Computed values

| formula | case | theory | remark | result |
|---|---|---|---|---|
| hydroxylated monoclinic ZrO₂(1̄11) with 4.5 bridging OH nm⁻² | reaction [C6H6N]* + Ru(tmm)(CO)3 → [C6H6N]Ru(tmm)(CO)2* + CO (Ru(tmm)(CO)3 = tricarbonyl(trimethylenemethane)ruthenium) at a full inhibitor layer of aniline (bound by aniline + OH* → C6H6N* + H2O; 2.3 per nm²), 1.33 nm² supercell | rev-vdW-DF2//r²SCAN+rVV10 | not checked against measurements; an unconfirmed saddle | apparent barrier (transition state vs. separated reactants) 1.31 eV; energy barrier with respect to the adsorbed state 2.02 eV |
| a-SiO₂ with an OH site density of 4.1 sites/nm² | reaction Mo(CO)6 → Mo(CO)5* + CO at a full inhibitor layer of butyl(dimethylamino)dimethylsilane (bound by SiMe2(nBu)(NMe2) + H* → SiC6H15* + C2H7N; 2.1 per nm²), less one molecule per cell,, 1.45 nm² supercell | rev-vdW-DF2//r²SCAN+rVV10 | not checked against measurements; one patch of a glass that a learned potential made; the slab has a lower form | apparent barrier (transition state vs. separated reactants) 0.93 eV; energy barrier with respect to the adsorbed state 1.40 eV; ΔE_TS, inhibited minus uninhibited surface, each at its best site 0.41 eV; energy change of reaction from isolated reactants to adsorbed products 0.57 eV; reaction energy including product desorption, relative to the separated reactants 0.77 eV |
| amorphous Si3N4 with 4.3 NH2 and 4.3 NH per nm² | reaction N-H* + Ru(EtCp)2 → N-Ru(EtCp)* + EtCpH (Ru(EtCp)2 = bis(ethylcyclopentadienyl)ruthenium) at a full inhibitor layer of benzoic acid (bound by PhCOOH + NH2* → C7H5O2* + NH3; 4.3 per nm²), less one molecule per cell,, 1.16 nm² cell | HSE06-D3(BJ)//r²SCAN+rVV10 | not checked against measurements; from a constrained structure, not a true saddle; its edge-sharing tetrahedra may be unusually reactive; one patch of a glass that a learned potential made; the slab has a lower form | apparent barrier (transition state vs. separated reactants) 4.89 eV; energy barrier with respect to the adsorbed state 5.73 eV; ΔE_TS, inhibited minus uninhibited surface, each at its best site 3.22 eV |
| bare W(110) | reaction Mo(C6H6)2 → C12H11Mo* + H* (by C-H scission) at a full inhibitor layer of acetic acid (bound by AcOH → C2H3O2* + ½ H2; 7.4 per nm²), less one molecule per cell,, 1.48 nm² cell | optB88-vdW//r²SCAN+rVV10 | not checked against measurements; a higher saddle may lie on the way; a lower path may exist; a spectator ligand has slipped on or left its metal; a structure isn't fully relaxed | apparent barrier (transition state vs. separated reactants) 3.99 eV; ΔE_TS, inhibited minus uninhibited surface, each at its best site 6.85 eV |